Crystal & System & Method & Remark & Result \\
\hline
gas-phase reaction RuCl3 + NH3 → RuCl2(NH2) + HCl & - & r2SCAN-D4//PBE0-D3(BJ) & not checked against measurements; a ground state's spin is unsure & reaction enthalpy at 298 K 47.5 kJ/mol \\
the gas-phase dissociative ionization e⁻ + Hacnac → CH3NHC(CH)CH3 + CH3CO⁺ + 2 e⁻ & parent molecule: 4-methylamino-3-penten-2-one & PBE0-D3(BJ)//ωB97X-D3(BJ) & - & thermochemical threshold energy at 0 K 11.68 eV \\